First-principles data

Task: estimate the r²SCAN ΔSCF on r²SCAN+rVV10 geometries result for a C atom (in a molecule with no bond to the surface; bonded to 3 H and O) of intact adsorbed MeOH on OH-terminated amorphous SiO$_{2}$ (4.1 OH nm⁻²) (adsorbed at a surface density of 0.69 × 10¹⁴ per cm²) (remark: its lab check passed, but had no case like this; one small patch, and a learned potential made the glass; the surface is metastable, as it has a lower form).
Answer: carbon 1s ionisation energy referred to the adsorbate-free surface's vacuum level after calibration against a single measured line 292.20 eV